iridium/a-SiO2 by r2SCAN (remark: a learned potential made the glass) → effective work function 4.88 eV, vacuum WF of the gate electrode with the dielectric removed 5.23 eV, work per unit area to separate the interface without relaxation 0.591 J/m²
Pt3Ca/a-SiO2 by r2SCAN (remark: a learned potential made the glass) → effective work function 3.47 eV, vacuum WF of the gate electrode with the dielectric removed 2.74 eV, work per unit area to separate the interface without relaxation 1.23 J/m²
AlTi/a-HfSiO4 by r2SCAN (remark: a learned potential made the glass; this method failed a lab check: effective work function on HfO₂) → effective work function 3.98 eV
Pt3Ba/a-SiO2 by r2SCAN (remark: a learned potential made the glass) → effective work function 3.10 eV, vacuum WF of the gate electrode with the dielectric removed 2.09 eV, work per unit area to separate the interface without relaxation 0.968 J/m²
Ba3Al/a-SiO2 by r2SCAN (remark: a learned potential made the glass) → effective work function 2.79 eV, vacuum WF of the gate electrode with the dielectric removed 2.33 eV
IrSr/a-HfO2 by r2SCAN (remark: a learned potential made the glass; this method failed a lab check: effective work function on HfO₂) → effective work function 3.31 eV
ruthenium/a-Al2O3 by r2SCAN (remark: a learned potential made the glass; this method failed a lab check: effective work function on HfO₂) → effective work function 4.54 eV
Ir3Ta/a-ZrO2 by r2SCAN (remark: a learned potential made the glass; this method failed a lab check: effective work function on HfO₂) → effective work function 4.51 eV
AlBa on amorphous HfO2 by r2SCAN (remark: a learned potential made the glass; this method failed a lab check: effective work function on HfO₂) → effective work function 3.24 eV
Pt3Ir/a-HfSiO4 by r2SCAN (remark: a learned potential made the glass; this method failed a lab check: effective work function on HfO₂) → effective work function 5.37 eV
Al3Tl/a-HfO2 by r2SCAN (remark: a learned potential made the glass; this method failed a lab check: effective work function on HfO₂) → effective work function 3.34 eV
Ir3Al/a-HfO2 by r2SCAN (remark: a learned potential made the glass; this method failed a lab check: effective work function on HfO₂) → effective work function 4.43 eV
AlHf/a-SiO2 by r2SCAN (remark: a learned potential made the glass) → effective work function 3.93 eV, vacuum WF of the gate electrode with the dielectric removed 3.86 eV, work per unit area to separate the interface without relaxation 1.69 J/m²
SnTi/a-Al2O3 by r2SCAN (remark: a learned potential made the glass; this method failed a lab check: effective work function on HfO₂) → effective work function 4.10 eV
iridium/a-HfO2 by r2SCAN (remark: a learned potential made the glass; this method failed a lab check: effective work function on HfO₂) → effective work function 4.73 eV
Sc on amorphous HfSiO4 by r2SCAN (remark: a learned potential made the glass; this method failed a lab check: effective work function on HfO₂) → effective work function 3.59 eV
Ir3Sr/a-Al2O3 by r2SCAN (remark: a learned potential made the glass; this method failed a lab check: effective work function on HfO₂) → effective work function 3.67 eV
CaSb/a-SiO2 by r2SCAN (remark: a learned potential made the glass) → effective work function 3.37 eV, vacuum WF of the gate electrode with the dielectric removed 2.69 eV, work per unit area to separate the interface without relaxation 1.35 J/m²
hafnium/a-Al2O3 by r2SCAN (remark: a learned potential made the glass; this method failed a lab check: effective work function on HfO₂) → effective work function 3.54 eV
Ba3Al/a-HfSiO4 by r2SCAN (remark: a learned potential made the glass; this method failed a lab check: effective work function on HfO₂) → effective work function 3.67 eV
HfNb on amorphous HfO2 by r2SCAN (remark: a learned potential made the glass; this method failed a lab check: effective work function on HfO₂) → effective work function 3.57 eV
PtRu on amorphous HfSiO4 by r2SCAN (remark: a learned potential made the glass; this method failed a lab check: effective work function on HfO₂) → effective work function 5.15 eV
barium/a-ZrO2 by r2SCAN (remark: a learned potential made the glass; this method failed a lab check: effective work function on HfO₂) → effective work function 3.59 eV
NbTi/a-ZrO2 by r2SCAN (remark: a learned potential made the glass; this method failed a lab check: effective work function on HfO₂) → effective work function 3.88 eV
CaSn/a-SiO2 by r2SCAN (remark: a learned potential made the glass) → effective work function 3.14 eV, vacuum WF of the gate electrode with the dielectric removed 2.63 eV, work per unit area to separate the interface without relaxation 1.68 J/m²
AuCa/a-HfSiO4 by r2SCAN (remark: a learned potential made the glass; this method failed a lab check: effective work function on HfO₂) → effective work function 3.84 eV
Y3Ta/a-HfO2 by r2SCAN (remark: a learned potential made the glass; this method failed a lab check: effective work function on HfO₂) → effective work function 3.41 eV
RhTi/a-ZrO2 by r2SCAN (remark: a learned potential made the glass; this method failed a lab check: effective work function on HfO₂) → effective work function 4.01 eV
Ir3Zr/a-Al2O3 by r2SCAN (remark: a learned potential made the glass; this method failed a lab check: effective work function on HfO₂) → effective work function 4.34 eV
Y3Be/a-HfSiO4 by r2SCAN (remark: a learned potential made the glass; this method failed a lab check: effective work function on HfO₂) → effective work function 3.68 eV
Pt3Ti/a-Al2O3 by r2SCAN (remark: a learned potential made the glass; this method failed a lab check: effective work function on HfO₂) → effective work function 4.88 eV
AuBa on amorphous HfO2 by r2SCAN (remark: a learned potential made the glass; this method failed a lab check: effective work function on HfO₂) → effective work function 3.28 eV